First-principles data

We ran DFT-r2SCAN on hexagonal In1 Rh1 Zn1 (#189) and found that its free-carrier plasma frequency is 5.36 eV, its RMS Fermi velocity is 6.71 ×10⁵ m/s, its ρ_0λ product is 11.9 ×10⁻¹⁶ Ω m², its smallest intraband plasma frequency is 5.00 eV, its ω_p,max is 5.54 eV and its ρλ along the most favorable axis is 11.3 ×10⁻¹⁶ Ω m². When monoclinic Cu2 Ga2 S3 Te1 (#5) is calculated with DFT-r2SCAN, the B_0 is 75 GPa.